Simulation summary

## SiO2 (space group P3_121, No. 152), α-quartz structure, in biaxial tension in (0001), equal strains in the plane, free along its normal
r²SCAN results
remark: not checked against measurements; in r2SCAN an instability sets in before the peak
ideal biaxial strength normalised to the biaxial modulus (σ_max/M): 0.609

## extra Co atom in fluorosilicate glass (SiOF) with 7% F, charge +1, mean over cells
PBEsol on r2SCAN geometries results
remark: not checked against measurements; the glass is a bond-switching model
Em (10 Å, from lowest-energy site): 0.61 eV

## stepped Ir(211) with one Ir atom at a depth of 0.7 Å replaced by Ti
rev-vdW-DF2 results
z(Ti) − z(top atoms of clean surface): -0.64 Å
Ti offset from the lattice site: 0.07 Å
distance between Ti and the closest Ir atom: 2.58 Å
QTAIM charge of Ti: 1.44 e
max. host atom displacement: 0.06 Å

## cluster of 4 Pt atoms on a WSe2 monolayer, unreacted with the surface
PBEsol results
remark: the same calculation in r2SCAN+rVV10 missed its lab check
energy of the heaped or upright form less the flat-lying form: -1.46 eV

## gas-phase reaction FeCpMe(CO)2 → FeMe(CO)2 + Cp
CCSD(T)//PBE0-D3(BJ) results
remark: not checked against measurements; a ground state's spin is unsure; a large T1 diagnostic
enthalpy of bond dissociation at 298 K: 440.9 kJ mol⁻¹

## an O vacancy with added 2 H near the interface of amorphous SiO2 on amorphous InGaZnO4 (model 2), 5.7 Å into the amorphous SiO2 from interface 1
HSE06 results
remark: one site in one model; the passivant doesn't stay bonded at the defect; not checked against measurements
total detachment energy of 2 H to free atoms at unchanged charge state +2: 4.58 eV

## rhombohedral Sb2Te3 (space group R-3m), interstitial Al
r2SCAN+rVV10 with HSE06 band edges results
remark: a lower state may be missing; a further charge may be stable; a charge may not be stable; this method missed its lab check
most positive thermodynamically stable charge state: 3 e
lowest stable charge state q: 1 e

## a-In-Ga-O (cation ratio In:Ga = 1:1), In atom (bonded to 5 O at 2.08 to 2.23 Å), defect-free, quenched sample 2
LAK on r2SCAN geometries results
remark: such values missed their lab check, which had only other elements; a learned potential made the glass
¹¹⁵In quadrupolar coupling constant C_Q: -221 MHz

## amorphous SiBCN (hydrogen content 8 at.%, cell composition Si28B24N54C8H10), reaction B-N + H2 → B-H + H-N of one molecule with one B-N bond, lowest found in a search over such bonds
rev-vdW-DF2 on r2SCAN+rVV10 geometries results
remark: barely checked against measurements; the glass is a bond-switching model; this glass's gap and easiest reactions may be those of defects; probably about 0.2 eV too low, to judge by coupled cluster on molecules
transition-state energy relative to the gas-phase molecule and pristine glass: 0.66 eV

## diamond cubic Si (space group Fd-3m), interstitial Ge, net spin 1 μB at charge +1 and 0 μB at charge 0, in a metastable form at charge 0
DD-r2SCAN results
remark: one charge is never the lowest (negative U)
mass-weighted structural difference ΔQ = (Σ mi ΔR_i²)^½ between charge states +1 and 0: 6.92 amu^½ Å
peak atomic displacement for the +1/0 charge-state pair: 0.78 Å

## a-InGaZnO (In:Ga:Zn = 2:1:2), O atom (bonded to 2 Ga and 1 Zn; 2.87 Å from the defect) at an O vacancy (charge +2; the missing O was bonded to 2 Ga and 1 Zn; nearest metals Zn at 2.1 Å, Ga at 2.3 Å, Ga at 2.8 Å, Zn at 3.1 Å and In at 3.1 Å)
r²SCAN results
remark: not checked against measurements; a learned potential made the glass; without the cell's charged background, about 0.2 eV higher per unit of positive charge; with the core hole its sign may differ
initial-state O 1s core-level binding energy shift relative to the O average in the defect-free film: 0.26 eV
O 1s binding energy shift without final-state effects, relative to the same atom in the absence of the defect: 0.09 eV

## gaseous ReO3F, name: fluorotrioxorhenium
ωB97M-V without VV10//ωB97X-D3(BJ) results
remark: not checked against measurements
isotropic static electronic polarizability: 6.66 Å^3

## Au (space group Fm-3m, No. 225), in shear on (001) along [100], other stresses relaxed
r²SCAN results
volume strain εV under 1.4% applied shear strain: 0.0 %
volume strain εV under 3.5% applied shear strain: 0.1 %
volume strain εV under 4.4% applied shear strain: 0.1 %
volume strain εV under 5.2% applied shear strain: 0.2 %
volume strain εV under 5.9% applied shear strain: 0.2 %
volume strain εV under 6.5% applied shear strain: 0.3 %

## TeEt2 adsorbed on bare Cu(111), coverage 1.14 per nm², intact
vdW-DF2 results
remark: the same calculation in r2SCAN+rVV10 missed its lab check
adsorption energy, defined as E(adsorbate/surface) − E(surface) − E(free adsorbate): -0.86 eV

## Te-doped polar orthorhombic Hf0.5Zr0.5O2 (Pca2₁) with Te on 6.25% of cation sites, stress-free, one quasi-random Hf15Zr15Te2O64 cell, uniform polarization reversal with the polar and spacer layers swapping roles
PBEsol results
remark: not checked against measurements
E_reversed − E_initial (dopants fixed in place): -0.1 meV per formula unit
Psp (half the switching charge along c): 50.4 μC cm⁻²

## aqueous [Fe(NH3)5(H2O)]²⁺, octahedral, quintet
B3LYP-D4/C-PCM with no outer waters results
highest harmonic vibrational frequency: 3840 1/cm